With DFT (r2SCAN), we obtain for TiWMoMn (F-43m) an optical dielectric constant (real part, 633 nm) of 7.6 and an absorptive part ε_2 of the complex permittivity for 633 nm light of 30.
With DFT (r2SCAN), we obtain for GdZnGa (P63/mmc) a B_0 of 77 GPa.